Simulation summary

baddeleyite-type TiO2 with 5 Zr for Ti in 8 formula units, one special quasirandom structure, stress-free by r2SCAN+rVV10 (remark: not checked against measurements; these methods wrongly put other TiO2 phases below rutile; the baddeleyite-type cell's phonons weren't tested) -> energy relative to the rutile phase -92.3 meV per formula unit
Σ5 (310)[001] symmetric tilt coincidence-site-lattice boundary in CsCl-type RhAl with S occupying the Rh site, area per solute atom of 0.84 nm² by PBEsol (remark: not checked against measurements) -> Rice-Wang change in the work of separation per solute atom (negative if embrittling) (solute at its most stable site on either fracture surface) -2.69 eV
(101̄0) 180° domain wall in wurtzite Al₀.₉₂₆Sc₀.₀₃₇Y₀.₀₃₇N, IDB* zigzag inversion boundary, a single random decoration of 216 lattice sites by r2SCAN+rVV10 (remark: not checked against measurements) -> wall energy 220 mJ/m², mean barrier for the wall to move one step, held flat 523 mJ/m²
elementary step Si₃H₈(ads) + F(ads) → SiH₃SiH₂SiH₂(ads) + HF(ads) on C54-TiSi₂(111) with Si termination by optB88-vdW//rev-vdW-DF2 (remark: not checked against measurements) -> reaction energy (each species adsorbed separately) 0.90 eV
bare MgO(100), N atom (bonded to 3 Si, and to Mg of the surface) of intact adsorbed trisilylamine, coverage 0.71 per nm² by HSE06 ΔSCF on r2SCAN+rVV10 geometries (remark: not checked against measurements; at best metastable, as a reacted form is lower) -> core-level N 1s binding-energy shift (relative to N bonded to 3 Si in gaseous SiH3(NSi2H6)) -1.55 eV
gaseous Mo(SiH3O)2I2 by ωB97M-V//ωB97X-D3(BJ) -> ground-state spin multiplicity 3
β-silicon nitride, point defect Cᵢ, total magnetic moment 1 μB for q = -1 and 0 μB for q = -2, metastable configuration at q = -1 by DD-r2SCAN (remark: such values missed their lab check) -> vertical emission energy if radiative (electron capture at charge -1) 1.90 eV, vertical photoionization energy (electron release from charge -2) 4.80 eV, vertical emission energy if radiative (hole capture at charge -2) 2.15 eV, vertical photoionization energy (hole release from charge -1) 5.05 eV
H₂O⁺ + YCl₃ + 2e⁻ fragmentation channel of gas-phase YCl₃(OH₂) under electron impact by r2SCAN-D4//ωB97X-D3(BJ) (remark: not checked against measurements) -> thermochemical threshold energy at 0 K 13.53 eV
CH₂OH* dissociation to CHOH* + H* over the hexagonal MoSi₂(101̄1) surface with Si termination by harmonic transition-state theory on RPBE//rev-vdW-DF2 -> log10 of the backward rate constant in s⁻¹ (300 °C, per site at unit coverages) 5.0
interstitial oxygen in amorphous gallium zinc oxide (Ga:Zn = 1:1), EF = E_CBM, μ_O = ½E(O₂), peroxide site, bond lengths at q = 0: O(1)–Ga 1.91 Å, O(1)–Zn 2.00 Å, O(2)–Ga 1.89 Å, O(2)–Zn 2.32 Å by r2SCAN (remark: a learned potential made the glass; not checked against measurements, and a related check on crystals missed; a single hole may be bound too weakly; one site in one model; a lower form of another sort isn't counted) -> formation energy (charge -1) -0.13 eV
gaseous FeI2(CO)2, name: dicarbonyldiiodoiron by binary-encounter-Bethe (BEB) theory on Hartree-Fock orbitals with an ωB97M-V threshold (remark: not checked against measurements; its ionization threshold is unsure; Hartree-Fock's electronic state may differ from DFT's; a ground state's spin is unsure) -> total electron-impact ionization cross section at 10 eV 0.208 Å², total electron-impact ionization cross section at 12 eV 2.10 Å², total electron-impact ionization cross section at 15 eV 5.10 Å², total electron-impact ionization cross section at 20 eV 8.77 Å², total electron-impact ionization cross section at 30 eV 13.8 Å², total electron-impact ionization cross section at 50 eV 17.3 Å²
H interstitial solute at the 70° (10 6̄ 4̄ 1)/(8 6̄ 2̄ 9̄) asymmetric GB in hcp-Ru, site no. 3 of 112 in order of increasing energy from a machine-learning potential, 0.99 solutes per nm² by RPBE (remark: not checked against measurements) -> segregation energy from its most stable site in bulk Ru (negative if bound) -0.33 eV
gaseous GeF2I2, name: difluorodiiodogermane by PBE0-D3(BJ)//ωB97X-D3(BJ) (remark: not checked against measurements) -> adiabatic ionization energy 9.91 eV, adiabatic electron affinity 2.44 eV
unpassivated silicon (100) in the p(2×2) tilted-dimer structure, C atom (bonded to O and Cr, and to Si of the surface) of intact adsorbed Cr(CO)6, surface concentration Γ = 0.85 nm⁻² by r2SCAN ΔSCF on r2SCAN+rVV10 geometries (remark: its lab check passed, but had no case like this; less sure, as electrons probably drifted into a level that the hole pulls down) -> core-level C 1s binding energy (from the vacuum level of the adsorbate-free surface, calibrated to one measured line) 290.66 eV
the gas-phase ion-pair formation e⁻ + SnCpCl3 → SnCl3⁻ + Cp⁺ + e⁻ by PBE0-D3(BJ)//ωB97X-D3(BJ) (remark: not checked against measurements) -> thermochemical threshold energy at 0 K 6.39 eV
monoclinic hafnium oxide (space group P2₁/c, monoclinic), point defect Sr_Hf, ground-state structure at each charge state q by DD-r2SCAN (remark: not checked against measurements) -> relaxation volume (charge -2, Fermi level at the valence band top) 15.1 Å³, relaxation volume (charge -2, Fermi level at the conduction band bottom) 12.6 Å³, slope of the formation energy with tensile biaxial strain in the (001) plane (charge -2, Fermi level at the valence band top) -324 meV/%, slope of the formation energy with tensile strain under uniaxial stress along [100] (charge -2, Fermi level at the valence band top) -166 meV/%